PBE+U run on RbMnAsO4 (Pnma) finished: net magnetization = 0.00 μ_B/atom
SevenNet-0 (machine-learned potential) run on Ge2HfZrO6 (R3m) finished: Voigt–Reuss–Hill shear modulus = 37.42 GPa, VRH-averaged elastic modulus E = 99.27 GPa, C11 = 186.5 GPa, C12 = 99.78 GPa, C13 = 58.76 GPa, C33 = 106.4 GPa
PET-MAD-S 1.6 (machine-learned potential) run on monoclinic ZnSiN2 (P21/c) finished: θ_D from elastic constants = 667.6 K
DFT-PBE run on tetragonal BAlN2 (P-4m2) finished: heat of formation = -0.95 eV per atom
DFT-PBEsol run on rhombohedral Nb2Ge3C5 (R3m) finished: volume per atom = 12.9 Å³/atom
r2SCAN+D3(BJ) run on ScInN2 (Pmn21), +2.4% uniaxial strain along [001] finished: average electron effective mass = 0.34 m₀
WC run on NbMoCN (P3m1), -1.2% biaxial strain in the (0001) plane finished: D(E) averaged from about 0.2 eV below to about 0.2 eV above E_F = 0.277 states/eV per atom
PBE0@PBE run on rhombohedral ordered Cd0.5Hg0.5S (R3m), on the lattice of MgHgS2 finished: calculated energy gap = 1.79 eV
PBE+D3(BJ) run on hexagonal AlBP2 (P-6m2), at 1.5 GPa finished: volume per atom = 14.3 Å³/atom
DFT-PBEsol run on monoclinic Ba2LaAg5S6 (C2/m), -2.4% biaxial strain in the (001) plane finished: average electron effective mass = 0.53 m₀
MACE-MPA-0 (machine-learned potential) run on calcite-type FeCO3, +4.5% shear strain between [1-100] and [0001] finished: strain energy = 1.548 meV/atom, shearing stress = 1.098 GPa
vdW-DF run on Sn3PtS8 (R-3m), +0.8% biaxial strain in the (0001) plane (remark: without LO-TO splitting) finished: highest phonon wavenumber at q = 0 (without LO–TO splitting) = 305 cm^-1
DFT-PBE run on HfTiS4 (P-4m2), at 4 GPa finished: volumetric change = -3.992 %
DFT-PBEsol run on rock salt LaTe (Fm-3m) finished: heat of formation = -1.60 eV per atom [observed: formation enthalpy = -279.2 kJ/mol, or -1.447 eV/atom (298 K, Knudsen effusion mass spectrometry)]
PET-OMat-S (machine-learned potential) run on rhombohedral ordered In0.5Ga0.5N (R3m) finished: heat of formation = -0.17 eV per atom
HSE06@PBE run on monoclinic Ga2Se3, -1.5% biaxial strain in the (100) plane finished: calculated E_g^dir = 1.794 eV [observed: unstrained Ga2Se3 (β, Cc): band gap = 1.98 eV (300 K, electrical)]
DFT (LDA) run on Li2FeNi3O8 (R-3m) finished: lattice parameter a = 5.605 angstrom, c-axis length = 13.63 angstrom, mass density = 5.019 g/cm³, nearest-neighbor distance averaged over all atoms = 1.873 angstrom, shortest O nearest-neighbour distance = 1.863 angstrom, largest O–ligand distance in the first coordination shell = 1.904 angstrom
DFT-PBE run on tetragonal YGaN2 (P4/mmm), at 3 GPa finished: bulk modulus K = 166 GPa
DFT-PBEsol run on cubic MnTe (Fm-3m), spins alternating (111) planes finished: net magnetization = 0.00 μ_B/atom
DFT-PBEsol run on rutile TiO2 (P42/mnm), at 7.5 GPa finished: mass density = 4.405 g/cm³, nearest-neighbor distance averaged over all atoms = 1.931 angstrom, closest interatomic contact involving titanium = 1.931 angstrom [observed: TiO2 (rutile, P42/mnm) at ambient pressure: density = 4.26 g/cm³ (specific gravity)]
PW91 run on rhombohedral ordered Zr0.4Ti0.6N (R-3m) finished: D(E) averaged from about 0.2 eV below to about 0.2 eV above E_F = 0.412 states/eV per atom
DFT (r2SCAN) run on lautite (CuAsS) (Pnma), +1% biaxial strain in the (010) plane, other dimensions held finished: nearest-neighbor distance averaged over all atoms = 2.282 angstrom, shortest S nearest-neighbour distance = 2.278 angstrom, largest S–ligand distance in the first coordination shell = 2.306 angstrom
DFT (r2SCAN) run on monoclinic PbGe3Te4 (Pm) finished: average electron effective mass = 0.17 m₀
DFT-PBEsol run on rhombohedral PbSn (R-3m), started as CuPt type finished: volume per atom = 28.3 Å³/atom